crystal  symmetry  system  measured  functional  remark  result
ZrRuCoGa  F4̄3m, No. 216  -  -  LDA  -  volume 14.0 Å³/atom
ordered Mg₀.₅Cd₀.₅S₀.₅Se₀.₅  Pmm2, No. 25  -  -  PET-MAD-S 1.6+D3(BJ) (machine-learned potential)  -  volume 25.2 Å³/atom
C₅Si₃  Pm, No. 6  -  -  HSE06  -  volume 9.1 Å³/atom
PbO₂  Pnnm, No. 58  -  PbO2 (β, P42/mnm): optical gap 1.7 eV  HISS  -  calculated band gap 1.20 eV
MgGeP2  P-4m2  -  MgGeP2 (sphalerite, F-43m): band gap 2.0 eV  HSE06  -  calculated smallest direct gap 1.120 eV
FeIr₃  P6₃/mmc, No. 194  -  -  PBEsol+DMFT  not the ground state  largest lasting moment of a d shell in the paramagnet 1.317 μB; largest instantaneous moment of a d shell 2.222 μB; mass enhancement of the quasiparticles 1.711
P₂Se  P2₁/m, No. 11  -  -  PET-OMat-S+D3(BJ) (machine-learned potential)  -  shear modulus (Hill average) 30.23 GPa; Young's modulus (Hill average) 70.86 GPa; Poisson's ratio (Hill average) 0.172
W₂TiMoS₈  Pmm2, No. 25  -  -  rVV10  -  bulk modulus 57 GPa
RuGe₂  C2/m, No. 12  +1% uniaxial strain parallel to [100]  -  r²SCAN  -  density of states within about 0.2 eV of the Fermi level 0.162 states/eV per atom; energy relative to the unstrained cell 1.300 meV/atom; uniaxial stress, positive in tension 2.842 GPa
ordered HfGeSe₀.₂₅S₀.₇₅  I4mm, No. 107  -  -  HISS  -  energy of mixing from HfGeSe and HfGeS in the P4/nmm structure 10.69 meV/atom
Ti₂Nb₂C₃  I4/mmm, No. 139  -  -  r²SCAN  -  density 6.167 g/cm³; mean distance to the nearest neighbour 2.145 Å; lattice constant a 4.404 Å; lattice constant c 8.819 Å; mean distance from the Nb site to its 5 nearest neighbours 2.178 Å
ordered Hg₀.₄Zn₀.₆S₀.₄Te₀.₆  R3m, No. 160  -  -  PET-MAD-S 1.6 (machine-learned potential)  -  bulk modulus 49 GPa
TiWP₂  P3̄m1, No. 164  -  -  PBEsol  -  Poisson's ratio (Hill average) 0.225; longitudinal speed of sound in a polycrystal 6.650 km/s; transverse speed of sound in a polycrystal 3.963 km/s; elastic Debye temperature 537.4 K
YAuSe₂  R3̄m, No. 166  keeping the YAuS₂ lattice  -  mBJ  -  calculated smallest direct gap 2.831 eV
Sr₂LaYAg₂Se₆  Cm, No. 8  -  -  HISS+SOC  -  calculated smallest direct gap 1.847 eV
HfVO₄  I4₁md, No. 109  -  -  LDA  -  density of states within about 0.4 eV of the Fermi level 0.396 states/eV per atom; spin polarisation near the Fermi level 81.82 %; largest spin moment on one atom 0.771 μB
CsRbLiBi  P21/m  -  -  r²SCAN  -  density 4.147 g/cm³; mean distance to the nearest neighbour 3.305 Å; lattice constant a 6.949 Å; lattice constant b 6.687 Å; lattice constant c 7.737 Å; β of the conventional cell 104.7 °
Ni3PtAl8  Pm-3m  -  -  BEEF-vdW  -  energy of formation -0.52 eV/atom
ordered Sn₀.₅Ge₀.₅Te₂  P4̄2c, No. 112  -  -  r²SCAN  doubtful: it relaxed to a cell whose proportions differ from the given one's by over 8%  shear modulus (Hill average) 7.49 GPa; Young's modulus (Hill average) 19.60 GPa; elastic constant C11 28.51 GPa; elastic constant C12 4.42 GPa; elastic constant C13 18.58 GPa; elastic constant C33 26.48 GPa
Ge₂Sn₅C  Amm2, No. 38  -  -  HSE06  -  energy of formation 0.47 eV/atom
Nb6Cu3Ag  Amm2  -0.75% biaxial strain in the (010) plane  -  HSE06  -  calculated band gap 0.00 eV
ordered Sr₀.₅Ca₀.₅Sn₂Se₃  C2/m, No. 12  -  -  HSE06  doubtful: it includes the strain energy of another functional's geometry  energy of mixing from CaSn2Se3 and SrSn2Se3 in the Immm structure -3.644 meV/atom
Pt₂Au₃  R3̄m, No. 166  +1% (0001) biaxial strain  -  r²SCAN  -  calculated band gap 0.00 eV
K₂RuO₂Cl₄  I4/mmm, No. 139  -  -  LDA  -  energy of formation -1.46 eV/atom
Pd₂ZnAl  P4/mmm, No. 123  -  -  MS-B86bl  -  energy of formation -0.79 eV/atom
CaCuAl  P6̄2m, No. 189  -  -  r²SCAN  -  density of states within about 0.2 eV of the Fermi level 0.502 states/eV per atom
ZnBiI  Cmcm, No. 63  -  -  HSE06+D3(BJ)  -  volume 34.1 Å³/atom
SnSiGe2  Pm  -  -  r2SCAN+SOC  -  density of states within about 0.2 eV of the Fermi level 0.019 states/eV per atom
ordered Si₀.₅Ge₀.₁₂₅Sn₀.₃₇₅  R3m, No. 160  +1% (0001) biaxial strain  -  r²SCAN  -  density of states within about 0.2 eV of the Fermi level 0.144 states/eV per atom; energy relative to the unstrained cell 2.083 meV/atom; mean in-plane stress, positive in tension 1.212 GPa
NiAgTe  P4/nmm, No. 129  -  -  HSE06  -  density of states within about 0.2 eV of the Fermi level 0.365 states/eV per atom; shear modulus (Hill average) 21.97 GPa; Young's modulus (Hill average) 60.70 GPa; elastic constant C11 126.3 GPa; elastic constant C12 61.76 GPa; elastic constant C13 63.10 GPa
MoTi3C2Si2  Pmm2  -  -  SevenNet-l3i5 (machine-learned potential)  -  energy of formation -0.41 eV/atom
CuCN  P6mm, No. 183  -  CuCN (phase not stated): formation enthalpy 95 kJ/mol, or 0.328 eV/atom (298 K)  PBEsol+D3(BJ)  -  energy of formation 0.53 eV/atom